Calculated properties

Q: What does RPBE//r²SCAN+rVV10 give for a neutral In atom on Si's site in H-covered Si(001)-2×1, strained by −3.0% in its plane (2.22 nm² cell) (remark: r2SCAN+rVV10 missed its lab check)?
A: The segregation energy from the ninth atomic layer to the sixth atomic layer, negative if favorable is -0.03 eV and the segregation energy from the ninth atomic layer to the top atomic layer, with that site's H gone to the gas as ½ H2 (negative if favourable) is -0.61 eV.